Computed values

## Ba4In2Te2S5 [P4/mbm]
r²SCAN + spin-orbit coupling results
spin splitting of the valence band: 0.00 meV
spin-splitting parameter α of the valence band: 0.00 eV Å
conduction-band spin splitting: 0.00 meV
spin-splitting parameter α of the conduction band: 0.00 eV Å

## CaPd12 [P6/mmm]
r2SCAN results
first-neighbor distance r(Pd–Pd): 2.59 Å
shortest Ca–Pd bond length: 3.03 Å

## MgSnMoO6 [P4_2nm]
r2SCAN results
formation energy from the elements: -2.17 eV atom⁻¹

## Mn3PdO8 [R-3m]
r²SCAN+U+rVV10 results
average QTAIM atomic volume of Mn: 6.9 Å^3
average QTAIM atomic volume of Pd: 10.9 Å^3
average QTAIM atomic volume of O: 12.1 Å^3

## Sr6YRh(BO3)6 [R-3]
HSE06 results
calculated direct band gap: 4.41 eV
bandgap calculated with spin–orbit coupling (SOC): 4.32 eV

## Ag6SeSCl2 [P1]
r2SCAN results
formation energy from the elements: -0.32 eV atom⁻¹

## CoRhAs [Pnma]
r2SCAN results
average QTAIM atomic volume of Co: 10.2 Å^3
average QTAIM atomic volume of Rh: 15.0 Å^3
average QTAIM atomic volume of As: 13.6 Å^3

## ordered K1.5Na0.5CeO3 [C2/m]
HSE06 results
calculated VBM–CBM gap: 4.34 eV

## ordered Ga0.3Al0.7 [C2/m]
r2SCAN results
ρλ along the worst axis: 6.51 ×10⁻¹⁶ Ω m²

## K2ZnGeS4 [I-4]
r²SCAN+rVV10 results
mean Bader charge on potassium atoms: 0.83 e
mean Bader charge on zinc atoms: 0.95 e
mean Bader charge on germanium atoms: 1.42 e
mean Bader charge on sulfur atoms: -1.00 e

## Ba2SbTe5 [I4mm]
r²SCAN+rVV10 results
ρλ along the worst axis: 275 ×10⁻¹⁶ Ω m²

## V6CrFe [Cmmm]
r²SCAN + spin-orbit coupling results
magnetocrystalline anisotropy constant: 0.035 MJ/m³
magnetic anisotropy energy (MAE): 0.0055 meV per magnetic atom

## Fe2CoGaN [P4/mmm]
r2SCAN results
magnetisation μ0M: 1.17 T
spin polarisation at the Fermi level: -64 %

## RbMo2O2F9 [P2/c]
r²SCAN+rVV10 results
formation energy from the elements: -2.79 eV atom⁻¹

## Ca3MgPt3 [Cmcm]
r2SCAN results
shear modulus μ: 30.0 GPa
Young's modulus (Y): 78.9 GPa
Poisson's ratio: 0.32
mass per unit volume: 7.72 g cm⁻³
bulk modulus: 71.6 GPa
universal anisotropic index: 0.17

## CaInAlF6 [P312]
r2SCAN results
∂Eg/∂p: -110 meV/GPa
calculated slope of Eg versus the natural logarithm of volume: 3.16 eV
calculated dE_g^dir/d ln V: 2.91 eV
bulk modulus: 28.9 GPa

## Cs3BS3 [P21/c]
r²SCAN+rVV10 results
single-crystal elastic constant C11: 19.2 GPa
single-crystal elastic constant C12: 13.8 GPa
single-crystal elastic constant C13: 11.5 GPa
single-crystal elastic constant C22: 35.4 GPa
single-crystal elastic constant C23: 12.3 GPa
single-crystal elastic constant C33: 39.3 GPa

## Ba2MgZrSe5 [Cmc2_1]
r²SCAN+rVV10 results
modulus of the zirconium nuclear quadrupole coupling e²Qq/h: 31.4 MHz
highest nuclear quadrupole resonance frequency of zirconium: 9.15 MHz

## holmium(III) oxide [Ia-3]
r2SCAN results
remark: 4f levels left out
formation energy relative to the convex hull: 0.0 meV/atom
mass per unit volume: 8.61 g cm⁻³
experimental value: density = 8.36 g/cm³ (cubic)

## La6Si2Bi [Immm]
r2SCAN results
ρλ along the worst axis: 45.8 ×10⁻¹⁶ Ω m²
spin polarisation of the current: 28 %

## (NH4)2CrF5·6H2O [P-3c1]
r²SCAN+U+rVV10 shifted to the HSE06 gap results
direct-transition absorption onset at α = 1 × 10⁴ cm⁻¹: 7.42 eV
calculated onset energy in excess of the band gap Eg: 1.42 eV
direct-transition absorption onset at α = 10 × 10⁴ cm⁻¹: 7.51 eV
α_dir(589 nm): 0.00 per μm
η_max of an ideal 0.5 μm thick solar cell (direct transitions only): 0.0 %

## Ti3C2Sb [P63/mmc]
r2SCAN results
shear modulus μ: 97.3 GPa
Young's modulus (Y): 245 GPa
Poisson's ratio: 0.26
mass per unit volume: 6.04 g cm⁻³
bulk modulus: 169 GPa
universal anisotropic index: 0.08

## aluminum monotelluride [P-3m1]
r²SCAN+rVV10 results
average QTAIM atomic volume of Al: 11.4 Å^3
average QTAIM atomic volume of Te: 48.0 Å^3

## SrAgIn3 [I4mm]
r2SCAN results
free-carrier plasma frequency: 5.66 eV
r.m.s. Fermi speed: 9.28 ×10⁵ m/s
electrical resistivity times electron MFP: 14.6 ×10⁻¹⁶ Ω m²
lowest free-carrier plasma energy: 5.15 eV
highest plasma frequency ωp in any direction: 5.89 eV
product of resistivity and electron mean free path along the most favourable axis: 13.7 ×10⁻¹⁶ Ω m²